When lattice diffusion of Mg in Cu is calculated with RPBE+D4 (remark: the same calculation in r2SCAN missed its lab check), the Q = E_f + Em (E_f = 0 if no defect must form) is 2.35 eV.